Simulation summary

Q: What does DFT (r2SCAN) give for LaPd4CuGa2 in No. 166?
A: The unscreened plasma energy of the conduction electrons is 4.82 eV, the smallest eigenvalue of the unscreened plasma frequency tensor is 3.84 eV, the lowest bulk plasmon energy is 12.08 eV, the plasmonic FOM (−Re ε/Im ε) at 633 nm is 0.74, the solar absorptance α_s (opaque) is 33 % and the visible transmittance T_vis at a film thickness of 10 nm is 36 %.

Task: estimate the DFT (r2SCAN) result for Rh4Ir5Pt in No. 12.
Answer: unscreened plasma energy of the conduction electrons 7.72 eV, smallest eigenvalue of the unscreened plasma frequency tensor 7.03 eV, plasmonic FOM (−Re ε/Im ε) at 633 nm 0.85, solar absorptance α_s (opaque) 18 %, visible transmittance T_vis at a film thickness of 10 nm 9 % and bandwidth of hyperbolic dispersion 0.00 eV

Q: What does DFT (r2SCAN) give for Ca12PdZn6 in No. 204?
A: The unscreened plasma energy of the conduction electrons is 2.41 eV, the lowest bulk plasmon energy is 9.80 eV, the plasmonic FOM (−Re ε/Im ε) at 633 nm is 1.3, the solar absorptance α_s (opaque) is 28 %, the visible transmittance T_vis at a film thickness of 10 nm is 48 % and the mean interband ε″ (800–2500 nm) is 38.

Q: What does DFT (r2SCAN) give for CaAu7Ga2Sn2 in Cmmm?
A: The unscreened plasma energy of the conduction electrons is 5.12 eV, the smallest eigenvalue of the unscreened plasma frequency tensor is 4.77 eV, the lowest bulk plasmon energy is 11.63 eV, the plasmonic FOM (−Re ε/Im ε) at 633 nm is 0.77, the solar absorptance α_s (opaque) is 26 % and the visible transmittance T_vis at a film thickness of 10 nm is 17 %.

Task: estimate the DFT (r2SCAN) result for Sr2IrIn in Amm2.
Answer: unscreened plasma energy of the conduction electrons 3.03 eV, smallest eigenvalue of the unscreened plasma frequency tensor 2.10 eV, lowest bulk plasmon energy 6.31 eV, plasmonic FOM (−Re ε/Im ε) at 633 nm 0.11, solar absorptance α_s (opaque) 47 % and visible transmittance T_vis at a film thickness of 10 nm 36 %

Q: What does DFT (r2SCAN) give for RbAu3Tl4 in No. 123?
A: The unscreened plasma energy of the conduction electrons is 4.87 eV, the smallest eigenvalue of the unscreened plasma frequency tensor is 3.71 eV, the lowest bulk plasmon energy is 8.47 eV, the plasmonic FOM (−Re ε/Im ε) at 633 nm is 0.13, the solar absorptance α_s (opaque) is 39 % and the visible transmittance T_vis at a film thickness of 10 nm is 29 %.

Task: estimate the r²SCAN+U result for Sr2MnCrO6 in Fm-3m.
Answer: unscreened plasma energy of the conduction electrons 1.64 eV, lowest bulk plasmon energy 0.79 eV, width of the transparency window above the plasmon 0.41 eV, solar absorptance α_s (opaque) 77 %, visible transmittance T_vis at a film thickness of 10 nm 64 % and mean interband ε″ (800–2500 nm) 1.7

Task: estimate the DFT (r2SCAN) result for ScRu3Ga2 in No. 65.
Answer: unscreened plasma energy of the conduction electrons 4.56 eV, smallest eigenvalue of the unscreened plasma frequency tensor 3.84 eV, lowest bulk plasmon energy 12.93 eV, solar absorptance α_s (opaque) 46 %, visible transmittance T_vis at a film thickness of 10 nm 31 % and bandwidth of hyperbolic dispersion 0.00 eV

Q: What does DFT (r2SCAN) give for Sr2LaPt4Sn3 in No. 115?
A: The unscreened plasma energy of the conduction electrons is 3.26 eV, the smallest eigenvalue of the unscreened plasma frequency tensor is 2.29 eV, the lowest bulk plasmon energy is 12.34 eV, the plasmonic FOM (−Re ε/Im ε) at 633 nm is 0.33, the solar absorptance α_s (opaque) is 46 % and the visible transmittance T_vis at a film thickness of 10 nm is 37 %.

Task: estimate the DFT (r2SCAN) result for Y2Mg3Zn3 in R3m.
Answer: unscreened plasma energy of the conduction electrons 4.64 eV, smallest eigenvalue of the unscreened plasma frequency tensor 4.52 eV, lowest bulk plasmon energy 12.35 eV, solar absorptance α_s (opaque) 42 %, visible transmittance T_vis at a film thickness of 10 nm 23 % and bandwidth of hyperbolic dispersion 0.00 eV

Task: estimate the DFT (r2SCAN) result for Pd5Ag2Bi2 in No. 12.
Answer: unscreened plasma energy of the conduction electrons 4.53 eV, smallest eigenvalue of the unscreened plasma frequency tensor 4.36 eV, plasmonic FOM (−Re ε/Im ε) at 633 nm 0.34, solar absorptance α_s (opaque) 36 %, visible transmittance T_vis at a film thickness of 10 nm 24 % and bandwidth of hyperbolic dispersion 0.00 eV

Q: What does DFT (r2SCAN) give for CaYMgGa in No. 216?
A: The unscreened plasma energy of the conduction electrons is 3.03 eV, the lowest bulk plasmon energy is 11.10 eV, the solar absorptance α_s (opaque) is 42 %, the visible transmittance T_vis at a film thickness of 10 nm is 21 % and the mean interband ε″ (800–2500 nm) is 32.

Q: What does r²SCAN+rVV10 give for Au2SnTe3 in P-3m1?
A: The unscreened plasma energy of the conduction electrons is 4.70 eV, the smallest eigenvalue of the unscreened plasma frequency tensor is 4.56 eV, the lowest bulk plasmon energy is 15.82 eV, the plasmonic FOM (−Re ε/Im ε) at 633 nm is 0.94, the solar absorptance α_s (opaque) is 25 % and the visible transmittance T_vis at a film thickness of 10 nm is 19 %.

Q: What does DFT (r2SCAN) give for Mg2ZnAl in No. 47?
A: The unscreened plasma energy of the conduction electrons is 8.60 eV, the smallest eigenvalue of the unscreened plasma frequency tensor is 8.35 eV, the lowest bulk plasmon energy is 12.65 eV, the plasmonic FOM (−Re ε/Im ε) at 633 nm is 1.1, the solar absorptance α_s (opaque) is 15 % and the visible transmittance T_vis at a film thickness of 10 nm is 13 %.

Task: estimate the DFT (r2SCAN) result for Sc4Ni2PdZn in No. 166.
Answer: unscreened plasma energy of the conduction electrons 4.94 eV, smallest eigenvalue of the unscreened plasma frequency tensor 4.57 eV, lowest bulk plasmon energy 13.17 eV, solar absorptance α_s (opaque) 42 %, visible transmittance T_vis at a film thickness of 10 nm 41 % and bandwidth of hyperbolic dispersion 0.00 eV

Q: What does DFT (r2SCAN) give for Y2InSn in No. 38?
A: The unscreened plasma energy of the conduction electrons is 3.37 eV, the smallest eigenvalue of the unscreened plasma frequency tensor is 2.15 eV, the lowest bulk plasmon energy is 12.86 eV, the solar absorptance α_s (opaque) is 54 %, the visible transmittance T_vis at a film thickness of 10 nm is 33 % and the bandwidth of hyperbolic dispersion is 0.00 eV.